{"compound": "monoclinic Sr3Pa2MgP6", "space_group": "C2/m", "method": "r²SCAN+rVV10", "protactinium 6d occupation number per atom": 3.0, "protactinium 5f occupation number per atom": 1.6, "normalized first moment of the occupied Pa 5f projected density of states about the VBM [eV]": -0.59, "phosphorus 3p occupation number per atom": 4.2, "normalized first moment of the occupied P 3p projected density of states about the VBM [eV]": -1.22}
{"compound": "trigonal TlZnInCl6", "space_group": "P312", "method": "r²SCAN+rVV10", "energy separation between the two highest valence bands [eV]": 0.84}